According to Tsu-Esaki tunnelling with the PBEsol/HSE06 barrier and PBEsol band mass, TiN on 2.1 nm HfO2 and 0.5 nm SiO2, oxygen plane with 2 N, contact plane with 4 Hf, second plane with 2 vacant has a log10 of the gate leakage current density of -1.97 A/cm².